HSE06 + spin-orbit coupling gives n-type conduction in Mg3O8Ta2 [#15] (remark: The electrons are so heavy that they may hop rather than move in bands, which the calculation assumes) a maximum PF/τ at 300 K of 8.4 ×10¹⁰ W/(m K² s), a maximum PF/τ at 600 K of 9.6 ×10¹⁰ W/(m K² s) and a maximum PF/τ at 900 K of 9.4 ×10¹⁰ W/(m K² s). HSE06 + spin-orbit coupling predicts that n-type conduction in ordered Sc2Se0.5S2.5 [#12] has a maximum PF/τ at 300 K of 7.4 ×10¹⁰ W/(m K² s), a maximum PF/τ at 600 K of 14 ×10¹⁰ W/(m K² s) and a maximum PF/τ at 900 K of 20 ×10¹⁰ W/(m K² s).